| crystal | symmetry | functional | excess enthalpy over a mechanical mixture of P-3m1 CsKZn2Sb2 and P-3m1 CsKZn2P2 [meV/atom] |
|---|---|---|---|
| monoclinic Cs2K2Zn4SbP3 | Cm, #8 | PBEsol | 26.38 |